CH3CH2CH2* → CH3CHCH2* + H* on the Sc/Si-terminated ScSi(010) surface (lattice constants c < a < b); r²SCAN+rVV10//rev-vdW-DF2 (remark: not checked against measurements); ΔE_rxn (species adsorbed separately) 0.48 eV
a-Ga-Zn-O (cation ratio Ga:Zn = 1:5), O atom (neighbours Zn at 1.92 Å (which has 4 O), Ga at 1.96 Å (5 O), Zn at 2.05 Å (4 O), Zn at 2.11 Å (4 O)), defect-free, melt-quenched sample 6; LAK ΔSCF on r²SCAN geometries (remark: not checked against measurements; a learned potential made the glass); oxygen 1s core-level binding energy minus its mean value in the film without defects 0.08 eV
reaction RuH2(PF3)4(g) + 3/2 [Al(CH3)2Cl]2(g) + 1/2 H2(g) → RuAl(s) + 2 Al(CH3)3(g) + 4 PF3(g) + 3 HCl(g); optB88-vdW//rev-vdW-DF2 (remark: this method missed its lab check, putting depositions too far uphill); thermodynamic driving force as ΔG of reaction at 400 °C, each gas at 1 bar -0.08 eV
C_Se adjacent to V_Se in the same Se plane, free-standing 2H-MoSe2 single layer; rev-vdW-DF2 (remark: a lower bound, as the guest's own compounds aren't counted; not checked against measurements); formation energy for q = 0, Mo-rich, with μ_C set by graphite 3.94 eV; formation energy for q = 0, Se-rich, with μ_C set by graphite 5.78 eV
F at the N site near the Si3N4-on-GaN polar-face interfaces, in the GaN, 3.2 Å away from interface 1 with Si3N4, gallium face (0001); r²SCAN (remark: one site in one model; shallow levels aren't counted); lowest-energy charge state with the Fermi level at the GaN valence band edge 2 e; stable charge state at the CBM of GaN 0.00 e
W (space group Pm-3n, #223), palladium interstitial; r²SCAN (remark: not checked against measurements); dissolution energy of Pd, referenced to bulk Pd 7.61 eV
monoclinic HfO2 (space group P21/c), Ti on Hf's site next to interstitial Li, in its lowest form at each charge; HSE06 (remark: not checked against measurements); relaxation volume ΔV_rel of the +1 charge state, Fermi energy at the valence band edge -1.5 Å^3; charge-state +1 relaxation volume, Fermi level pinned to the conduction band edge -1.5 Å^3; dΔE_f/dε for (001) in-plane biaxial strain (positive in tension), q = +1, εF = 0 at the VBM 104 meV/%; strain derivative of the defect formation energy under uniaxial tension along [100], charge state +1, Fermi level at the VBM 37 meV/%
Co(0001) (clean surface), ordered monolayer of the phosphonic acid C12H27O3P (R-PO(OH)2 → RPO3H* + ½ H2, R = dodecyl); r²SCAN+rVV10 on rev-vdW-DF2 geometries (remark: not checked against measurements; a small difference, which magnifies errors); reaction energy per additional molecule as coverage goes from 3.81 to 4.76 nm⁻² (negative if favourable) -2.6 eV